Benchmark for beta-Ag2Te (P21/c)

Band gap: calculated: r2SCAN0 0.88 eV; DFT-PBE 0.00 eV; revPBE 0.00 eV; r2SCANh 0.16 eV; PW91 0.00 eV; LDA (VWN) 0.00 eV; RPBE 0.00 eV; DFT (LDA) 0.00 eV; r2SCAN+D3 0.00 eV; DFT (r2SCAN) 0.00 eV; PBE0 0.53 eV; hybrid DFT (HSE06) 0.00 eV; DFT-PBEsol 0.00 eV; r2SCAN+D3(BJ) 0.00 eV | expt.: 0.06 eV (bulk)
Debye temperature: calculated: PET-OMAD-S (machine-learned potential) 164 K; SevenNet-0 (machine-learned potential) 137.8 K; DFT-PBEsol 174 K; DFT (LDA) 181.3 K; DFT (r2SCAN) 162 K | expt.: 150 K (α, monoclinic, 80 K)